Formula  Symmetry  Case  Functional  Result
AuS2Cl  C222_1  under uniaxial strain of +1% in the [100] direction  HSE06+D3  lattice constant a 8.295 Å; lattice constant b 10.89 Å; density 4.872 g/cm³; mean distance to the nearest neighbour 2.159 Å; shortest distance from Au to its first shell of neighbours 2.339 Å; longest distance from Au to its first shell of neighbours 2.474 Å
CaAu5Si2  Immm  under uniaxial strain of +1% in the [010] direction  r2SCAN meta-GGA  lattice constant a 4.245 Å; lattice constant b 7.208 Å; lattice constant c 9.977 Å; density 11.76 g/cm³; mean distance to the nearest neighbour 2.512 Å; shortest distance from Ca to its first shell of neighbours 3.298 Å
In4S2Se3Te  Pm  at 1.5 GPa  r2SCAN+D3(BJ)  lattice constant a 6.906 Å; lattice constant b 3.910 Å; lattice constant c 9.403 Å; density 5.807 g/cm³; mean distance to the nearest neighbour 2.577 Å; shortest distance from Se to its first shell of neighbours 2.553 Å
Ge3SiC2  Cm  at 7.5 GPa  r2SCAN meta-GGA  lattice constant a 11.26 Å; lattice constant b 3.369 Å; lattice constant c 4.900 Å; density 5.335 g/cm³; mean distance to the nearest neighbour 1.836 Å; shortest distance from Si to its first shell of neighbours 1.888 Å
Ag2Zn5Al  Pbam  (010) in-plane biaxial strain of +3%  r2SCAN meta-GGA  lattice constant a 5.825 Å; lattice constant b 10.65 Å; lattice constant c 4.050 Å; density 7.527 g/cm³; mean distance to the nearest neighbour 2.658 Å; shortest distance from Zn to its first shell of neighbours 2.653 Å
TaTi3C2Si2  Pmm2  at 9 GPa  r2SCAN meta-GGA  lattice constant a 2.971 Å; lattice constant b 5.630 Å; lattice constant c 6.299 Å; density 6.380 g/cm³; mean distance to the nearest neighbour 2.255 Å; shortest distance from Si to its first shell of neighbours 2.590 Å
C2I4O2Pt2  C2/c  -  r2SCAN+D3(BJ)  lattice constant a 10.67 Å; lattice constant b 8.966 Å; lattice constant c 13.02 Å; density 5.481 g/cm³; mean distance to the nearest neighbour 1.879 Å; β of the conventional cell 111.9 °
Ga2Al3P5  Cm  under uniaxial strain of +0.75% in the [100] direction  r2SCAN meta-GGA  lattice constant a 12.91 Å; lattice constant b 3.863 Å; lattice constant c 9.468 Å; density 3.043 g/cm³; mean distance to the nearest neighbour 2.367 Å; shortest distance from Al to its first shell of neighbours 2.365 Å